{"formula": "beta-Si3N4", "sg": "P63/m", "case": "interstitial Si, net spin 0 μB at charge +2 and 1 μB at charge +1", "xc": "hybrid DFT (HSE06)", "remark": "such values missed their lab check", "luminescence band width at 0 K for capture of an electron by the defect with charge +2 [eV]": 0.48, "photoluminescence linewidth at 0 K for recombination of a valence-band hole with the defect in charge state +1 [eV]": 0.43}
{"formula": "clean (0001) surface of ruthenium", "case": "band of the in-plane vibration of H bonded to three Ru (the higher in wavenumber of 2 such; one mode per cell) at the reacting site after the step aniline → NHPh* + H* (aniline dissociates at a bond to H), 1.0 nm² cell", "xc": "r2SCAN+rVV10", "remark": "such values missed their lab check in r2SCAN+rVV10; the product may have lower forms", "harmonic vibrational wavenumber ν̃ [cm⁻¹]": 823, "harmonic wavenumber after deuteration (H → D) [cm⁻¹]": 581}
{"formula": "the reaction H2* + Cl* → HCl* + H* on Rh(111)", "xc": "RPBE//rev-vdW-DF2", "remark": "not checked against measurements", "energy of reaction with all species adsorbed separately [eV]": 0.76}
{"formula": "single H substituting for one O in amorphous In–Ga oxide of composition In:Ga = 3:1", "case": "charge +1, with H bonded to In at 1.92 Å, In at 2.14 Å, and 2.52 Å from the nearest O", "xc": "DFT (r2SCAN)", "remark": "a learned potential made the glass; this method's wavenumbers just missed their lab check", "top harmonic frequency among the H vibrations [cm⁻¹]": 1234, "Bader charge on H [e]": -0.49}
{"formula": "wurtzite Al0.67Sc0.33N with 4.17% Y on the cation sublattice", "case": "stress-free, one quasi-random Al30Sc16Y2N48 cell, lowest unconstrained path found for polarization reversal in 48 formula units", "xc": "DFT (r2SCAN)", "remark": "not checked against measurements", "polarization switching barrier [meV per formula unit]": 60.3}
{"formula": "formation of cyclo[CCCH2CCHCHCHCH]* and H* from cyclo[CCH2CCHCHCHCHCH]* on the Si termination of PtSi(011) (lattice constants b < a < c)", "xc": "harmonic transition-state theory on RPBE//rev-vdW-DF2", "200 °C forward rate constant, log10(k/s⁻¹)": -1.4, "300 °C forward rate constant, log10(k/s⁻¹)": 1.1, "400 °C forward rate constant, log10(k/s⁻¹)": 2.9, "log10(k_rev/s⁻¹) at 300 °C, per site at unit coverages": 8.3}
{"formula": "gas-phase reaction Hf(CH3O)(MeCp)2(CH3) + SiH3OH → Hf(OSiH3)(MeCp)2(CH3) + CH3OH", "case": "second reactant: a molecular model of a lone silanol, in its smallest model; surface modeled: silica", "xc": "ωB97M-V//ωB97X-D3(BJ)", "transmission coefficient κ (Eckart tunneling, highest TS, 100 °C)": 1, "transmission coefficient κ (Eckart tunneling, highest TS, 200 °C)": 1, "transmission coefficient κ (Eckart tunneling, highest TS, 300 °C)": 1, "transmission coefficient κ (Eckart tunneling, highest TS, 400 °C)": 1}
{"formula": "gaseous RhF(OH)⁺", "case": "triplet, cation of: fluoro(hydroxo)rhodium", "xc": "B2GP-PLYP-D3(BJ)//ωB97X-D3(BJ)", "ΔEel(triplet → quintet) [eV]": 0.21}
{"formula": "AlN in the B4 (wurtzite) structure", "case": "stress-free, lowest unconstrained path found for polarization reversal in 48 formula units", "xc": "r2SCAN+rVV10", "remark": "not checked against measurements", "polarization switching barrier [meV per formula unit]": 95.0}
{"formula": "interstitial Cl in amorphous In-Ga-Zn oxide (In:Ga:Zn = 1:1:4)", "case": "charge -1, as a chloride ion, with Cl bonded to Zn at 2.49 Å, Zn at 2.59 Å, Zn at 2.60 Å", "xc": "DFT (r2SCAN)", "remark": "a learned potential made the glass", "harmonic wavenumber of the highest localised defect vibration (host immobilised) [cm⁻¹]": 231, "QTAIM charge of that Cl atom [e]": -0.70}
{"formula": "melt-quenched amorphous InGaZnO4 (quench rate 270 K/ps)", "case": "O atom (bonded to 2 Ga and 1 Zn; 3.44 Å from the defect) at interstitial H (charge -1; as a hydroxyl; nearest metals In at 2.7 Å, In at 2.8 Å, Ga at 3.2 Å, In at 3.5 Å and Zn at 3.5 Å)", "xc": "LAK on r2SCAN geometries", "remark": "such values missed their lab check; a learned potential made the glass; it may ionize in a larger cell; metals trap two of the electrons, and in HSE06 such forms are almost never as stable as charge +1", "¹⁷O QCC (C_Q) [MHz]": 4.67}
{"formula": "wurtzite AlN with Zn on 16.7% of the cation sites and Si on 16.7% of the cation sites", "case": "(0001) film at +1% biaxial strain, one quasi-random Al32Zn8Si8N48 cell", "xc": "r2SCAN+rVV10", "remark": "not checked against measurements", "static k value perpendicular to the c-axis at fixed strain": 8.76, "ε∥(0) for E ∥ c at fixed strain": 9.84}